Formula & Theory & Energy relative to the starting structure [eV] \\
\hline
Si: silicon with 1 As added and 3 Si removed, in charge state −2, structure a11959 & PBEsol & -0.80 \\
HfO2: monoclinic HfO2 with 1 Si added, and 1 Hf and 2 O removed, in charge state +2, structure 7647ab & PBEsol & -0.85 \\